Computed values

[PBEsol] Cu2 Ga1 Ti1 in #225: density of states within about 0.2 eV of the Fermi level = 0.406 states/eV per atom, mean Fermi velocity = 5.124 10⁵ m/s
[vdW-DF3-opt1] Ca2BiF in P21/c, (001) surface, 3.4 Å film: electron affinity = 2.97 eV
[PBEsol] Co1 Cu5 Pt4 in #2: bulk modulus = 219 GPa
[PBEsol] Al1 In1 Te3 in #14, (100) surface plane, film thickness 12.4 Å: electron affinity = 4.51 eV